Zr₂PdNi₃In₂ [P4̄m2], Hf_Zr, on 1 of 8 sublattice sites / N12 (remark: doubtful: it includes the strain energy of another functional's geometry) / substitutional energy 0.05 eV
Si₂N₂O [Cmc2₁], Au_Si, on 1 of 16 sublattice sites / r²SCAN+rVV10 / substitutional energy 10.59 eV